Computed values

crystal	space group	system	functional	result
GdBiO₄	P2₁/c	(001) surface plane, top layer O, then GdO	DFT-r2SCAN	Δz of surface O (positive away from the slab center) 0.00 angstrom
Sc₆CN₂	C2/m	(100) surface plane, top layer ScN, then Sc	DFT-r2SCAN	directionally averaged tensile surface stress 1.6 N/m
SrMg₄Pd	Pmma	(100) surface plane, top layer Mg, then Mg and SrMgPd and, on the other side, top layer Mg, then SrMgPd	DFT-r2SCAN	mean surface energy γ 0.81 J/m^2; average of the principal surface stresses (mean of both faces, tension positive) 0.3 N/m
B1 SrS	-	(210) surface plane, top layer SrS, then SrS	r²SCAN+rVV10	Δz of surface Sr (positive away from the slab center) -0.11 angstrom; Δz of surface S (positive away from the slab center) -0.01 angstrom